First-principles data

compound, system, theory, remark, phonon frequency (below which 50% of the heat is carried) [THz], phonon mean free path (below which 50% of the heat is carried) [nm]
3C-SiC, "Fe substitutional on C, within the RTA at T = 300 K, neutral vacancy-interstitial-type complex with iron off-center, concentration 1x10^20 cm^-3", r2SCAN + T-matrix and Boltzmann transport, this method missed its lab check; may not be converged in the phonon mesh, 1.9, 3900
diamond (C), "substitutional O dopant, 1 × 10²⁰ cm⁻³ defects in the +1 charge state, 1 unpaired electron each, at 300 K in the relaxation time approximation, excluding scattering by free carriers", HSE06 (partly with r2SCAN force constants) + T-matrix and Boltzmann transport, "the same calculation in r2SCAN missed its lab check on dopants that give free carriers; leaves out scattering by the defect's spin or reorientation; from a small supercell, whose images affect the defect strongly", 6.3, 1600